perovskite BaTiO3 with 1 Ce for Ti in 8 formula units, stress-free, space group R3m, pseudocubic axes a ≤ b ≤ c, single domain at 0 K and fixed strain | r2SCAN+rVV10 with PBEsol's Born charges and ε∞ (remark: this method missed its lab check; the cell is polar, so this may be a frozen ferroelectric's response) | smallest principal static dielectric constant εs,min 22.6 | intermediate principal static relative permittivity 35.0 | static relative permittivity εr (maximum principal value) 35.0
borophosphosilicate glass (Si28B6P4O75, B:P:Si = 3:2:14), reaction B-O + CH3OH → B-OCH3 + H-O of one molecule with one B-O bond, average of 3 typical bonds | r2SCAN+rVV10 (remark: barely checked against measurements; the glass is a bond-switching model; probably about 0.2 eV too low, to judge by coupled cluster on molecules; at some sites the attacked bond doesn't fully break; at some sites it includes the molecule's move from another atom, where it may react more easily) | Ea (from the molecule's lowest state next to the bond) 1.62 eV
amorphous oxide of In and Zn in the atomic ratio 1:2, mean spectrum of 8 random O atoms, melt-quench model no. 5, without defects, 1 eV smearing, energy calibration from the experimental ZnO peak position | r2SCAN with half a core hole (remark: such values missed their lab check; a learned potential made the glass) | O K-edge onset energy (σ = 0.25 Mb) 531.35 eV | centre of gravity of the oxygen K-edge X-ray absorption spectrum over 528–548 eV 538.55 eV | O K-edge XAS peak position (1st of 2 peaks) 534.4 eV | photon energy of O K-edge absorption peak 2 of 2 537.7 eV
the reactant complex of the gas-phase abstraction Hf(CH3O)4 + Cl → Hf(CH3O)3(HCHO) + HCl, doublet | PW6B95-D3(BJ)//ωB97X-D3(BJ) (remark: not checked against measurements) | H − H(separated reactants) at 298 K -89.5 kJ/mol